1. 4H-silicon carbide, nearest-neighbor H_{i}–Si_{C} pair, 4H polytype, charge 0, spin 1/2, on the hexagonal site of C, about Cs symmetry, nucleus: Si with 1 H at 1.84 Å, 3 C at 1.87 to 1.88 Å and 1 Si at 2.18 Å, 1.84 Å from the atom with the most spin: DFT-HSE06 (remark: this charge is never the stable one) site spin magnetisation (Voronoi-cell integration) 0.104 electrons, s-orbital spin population in the atom's PAW sphere 0.013 electrons, PAW-sphere p spin population of the atom 0.030 electrons, d contribution to the site's PAW-sphere spin magnetisation 0.016 electrons
2. diamond cubic Si (Fd-3m), interstitial Ru, charge 0, spin 1, about Td symmetry, nucleus: Si with 4 Si at 2.35 to 2.36 Å, 4.52 Å from the atom with the most spin, mean of 12 alike: PBEsol on HSE06 geometries site spin magnetisation (Voronoi-cell integration) 0.016 electrons
3. baddeleyite-type hafnium oxide, point defect Ru_{i}, charge -1, spin 1/2, about C1 symmetry, nucleus: Hf with 7 O at 2.11 to 2.29 Å and 1 Ru at 2.72 Å, 2.72 Å from the atom with the most spin: PBEsol on HSE06 geometries (remark: this charge is never the stable one) site spin magnetisation (Voronoi-cell integration) -0.008 electrons
4. alpha-quartz SiO2 (P3221), Ag on Si's site, charge 0, spin 1/2, about C2 symmetry, nucleus: Si with 4 O at 1.60 to 1.62 Å, 3.6 Å from the atom with the most spin, mean of 2 alike: DFT-HSE06 (remark: HSE06, which gave the structure, may spread the hole too far) site spin magnetisation (Voronoi-cell integration) 0.001 electrons, s-orbital spin population in the atom's PAW sphere 0.001 electrons, PAW-sphere p spin population of the atom 0.002 electrons